Computed values

N3≡Ga• + NH2 near the polar-face SiO2/Al0.25Ga0.75N interface, 0.6 Å into the Al0.25Ga0.75N from interface 1, the metal face, (0001), of Al0.25Ga0.75N against SiO2
functional: HSE06
remark: one site in one model; the site was built around H, so may be tight; a lower structure may be missing; the passivant also bonds to other atoms; its depth differs with its charge; not checked against measurements
passivation reaction energy (negative if exothermic) exchanging atoms with N2 molecules and H2 molecules (Fermi level at mid-gap of Al0.25Ga0.75N): -1.15 eV
passivation reaction energy (negative if exothermic) from NH3, releasing 1/2 H2 (Fermi level at mid-gap of Al0.25Ga0.75N): -0.04 eV